Computed values

Task: estimate the DFT-r2SCAN result for BaRu3O12 (R3c, no. 161).
Answer: Ba 5d projected DOS at the Fermi level (states/eV per Ba atom) 0.15, Ru 4d projected DOS at the Fermi level (states/eV per Ru atom) 1.48 and O 2p projected DOS at the Fermi level (states/eV per O atom) 0.60

Q: What does DFT-r2SCAN give for LaY2Ni (Pnma)?
A: The saturation magnetisation μ_0M_s is 0.099 T and the spin polarization at the Fermi level is 44 %.

Task: estimate the DFT-r2SCAN result for Sr3NiIn3Ge2 (P-62m, no. 189).
Answer: Sr 4d projected DOS at the Fermi level (states/eV per Sr atom) 0.28, Ni 3d projected DOS at the Fermi level (states/eV per Ni atom) 0.34, In 5s projected DOS at the Fermi level (states/eV per In atom) 0.060, In 5p projected DOS at the Fermi level (states/eV per In atom) 0.33, Ge 4s projected DOS at the Fermi level (states/eV per Ge atom) 0.008 and Ge 4p projected DOS at the Fermi level (states/eV per Ge atom) 0.41

Q: What does r2SCAN+rVV10 give for Ga3PTe3 (Cm)?
A: The elastic tensor component C11 is 105 GPa, the elastic tensor component C12 is 14.1 GPa, the elastic tensor component C13 is 25.1 GPa, the elastic tensor component C22 is 100 GPa, the elastic tensor component C23 is 27.2 GPa and the elastic tensor component C33 is 84.1 GPa.

Task: estimate the DFT-r2SCAN result for U2Ru2Sn (P4/mbm, no. 127).
Answer: free-carrier plasma energy without interband screening 2.79 eV, smallest eigenvalue of the unscreened plasma frequency tensor 2.68 eV, lowest plasmon frequency 16.01 eV, solar absorptance of an opaque sample 38 %, light transmittance τ_v of a 10 nm layer 14 % and width of the energy range where the principal components of Re ε differ in sign 0.00 eV

Q: What does r2SCAN+rVV10 give for NaLiPuCl5 (C2/c, no. 15)?
A: The nearest-neighbour Li–Cl distance is 2.33 Å, the nearest-neighbour Pu–Cl distance is 2.70 Å and the nearest-neighbour Na–Cl distance is 2.77 Å.

Q: What does r2SCAN+U give for chromium(III) tantalate (C2/m, no. 12)?
A: The conduction-band effective mass is 1.40 m_e.

Q: What does r2SCAN+rVV10 give for Tl3ErSc2Se6 (C2/m, no. 12)?
A: The average volume per atom is 26 Å^3/atom.

Q: What does DFT-r2SCAN give for PaPd6Tl (P4/mmm)?
A: The ⟨q_Bader⟩(Pa) is 1.75 e, the ⟨q_Bader⟩(Pd) is -0.35 e and the ⟨q_Bader⟩(Tl) is 0.38 e.

Q: What does DFT-r2SCAN give for Ti4NbMn (C2/m)?
A: The reflectivity (450 nm) is 59 %, the reflectivity (550 nm) is 57 %, the reflectivity (633 nm) is 57 % and the reflectivity (650 nm) is 57 %.

Q: What does DFT-r2SCAN give for LuCo3P2 (Pmmn, no. 59)?
A: The average Bader volume of Lu is 12.7 Å³, the average Bader volume of Co is 11.0 Å³ and the average Bader volume of P is 14.7 Å³.

Q: What does r2SCAN + spin-orbit coupling give for C20H24Mo2N2O8 (P-1, no. 2)?
A: The spin splitting of the valence band is 0.00 meV, the spin-splitting coefficient α_VB is 0.00 eV Å, the spin splitting of the conduction band is 0.00 meV and the linear spin-splitting coefficient of the conduction band is 0.00 eV Å.

Q: What does DFT-r2SCAN give for HfFe2Si2 (I4/mmm, no. 139)?
A: The zz component of the Si electric-field-gradient tensor in its principal axis system is 0.56 ×10²¹ V/m² and the EFG asymmetry parameter η at the Si site is 0.00.

Q: What does DFT-r2SCAN give for BaNi4In6 (I-42m, no. 121)?
A: The absolute value of the nuclear quadrupole coupling constant of nickel is 9.37 MHz and the maximum nickel nuclear quadrupole resonance (NQR) frequency is 4.69 MHz.

Q: What does DFT-r2SCAN give for ZrRh2Zn (P4/mmm)?
A: The imaginary dielectric function ε_2 (interband only) at 3 eV is 22 and the imaginary dielectric function ε_2 (interband only) at 5 eV is 10.

Task: estimate the DFT-r2SCAN result for Ag4AuGa (Amm2, no. 38).
Answer: modulus of elasticity in shear 25.4 GPa, Young modulus 70.5 GPa, transverse contraction ratio 0.39, ρ_calc 11.3 g/cm^3, bulk modulus B 107 GPa and universal elastic anisotropy (A_U) 0.75